{"formula": "TiSeS", "sg": "P21/m", "xc": "r2SCAN+rVV10", "wavelength (dip in reflectance) [nm]": 470, "reflectance (dip in reflectance) [%]": 25}
{"formula": "orthorhombic La4Pd3Zn", "sg": "Pmm2, orthorhombic", "xc": "r²SCAN", "mean Bader basin volume (La) [Å³]": 24.7, "mean Bader basin volume (Pd) [Å³]": 28.4, "mean Bader basin volume (Zn) [Å³]": 25.4}
{"formula": "orthorhombic Ge3AsTe4", "sg": "Imm2, orthorhombic", "xc": "r2SCAN+rVV10", "states at the Fermi level [per eV per atom]": 0.32}
{"formula": "SrAu9In2", "sg": "R-3m", "xc": "r²SCAN", "states at the Fermi level per eV per atom of its element (Sr 4d)": 0.23, "states at the Fermi level per eV per atom of its element (Au 5d)": 0.083, "states at the Fermi level per eV per atom of its element (In 5s)": 0.15, "states at the Fermi level per eV per atom of its element (In 5p)": 0.55}
{"formula": "cubic Ra3AsBr3", "sg": "Pm-3m, cubic", "xc": "r2SCAN+rVV10", "calculated band gap [eV]": 1.23}
{"formula": "orthorhombic KNa2GaO3", "sg": "Pnma, orthorhombic", "xc": "r²SCAN", "electrons per atom (filled shells, K 3p)": 5.9, "band centre from the valence band top (filled shells, K 3p) [eV]": -12.41, "electrons per atom (filled shells, Ga 4s)": 0.6, "band centre from the valence band top (filled shells, Ga 4s) [eV]": -6.10, "electrons per atom (filled shells, Ga 4p)": 0.9, "band centre from the valence band top (filled shells, Ga 4p) [eV]": -2.43}
{"formula": "cubic FeZr6Cl15", "sg": "Im-3m, cubic", "xc": "r2SCAN+rVV10", "elastic constant (C11) [GPa]": 83.0, "elastic constant (C12) [GPa]": 15.4, "elastic constant (C44) [GPa]": 17.1}
{"formula": "hexagonal Sc3CuAl3Ge2", "sg": "P-62m, hexagonal", "xc": "r²SCAN", "states at the Fermi level per eV per atom of its element (Sc 3d)": 0.73, "states at the Fermi level per eV per atom of its element (Cu 3d)": 0.14, "states at the Fermi level per eV per atom of its element (Al 3p)": 0.21, "states at the Fermi level per eV per atom of its element (Ge 4s)": 0.020, "states at the Fermi level per eV per atom of its element (Ge 4p)": 0.22}